Simulation summary

Crystal	System	Method	Remark	C_Q(¹¹⁵In) [MHz]
In2O3 (amorphous)	In atom (bonded to 5 O at 2.05 to 2.23 Å), non-defective cell, melt-quench realization 7	LAK on r²SCAN geometries	such values missed their lab check, which had only other elements; a learned potential made the glass	301
amorphous In-Zn oxide (In:Zn = 5:1)	In atom (bonded to 6 O at 2.07 to 2.43 Å), defect-free, quenched sample 4	r²SCAN with semicore states	such values missed their lab check, which had only other elements; a learned potential made the glass	199
a-InZnO (In:Zn = 2:1)	In atom (bonded to 6 O; 3.45 Å from the defect) at an O vacancy holding two H (charge 0; as two H on metals; the missing O was bonded to 1 In and 2 Zn; nearest metals Zn at 2.0 Å, In at 2.1 Å, Zn at 2.3 Å, In at 3.4 Å and In at 3.4 Å)	HSE06 on r²SCAN geometries	such values missed their lab check, which had only other elements; a learned potential made the glass	-207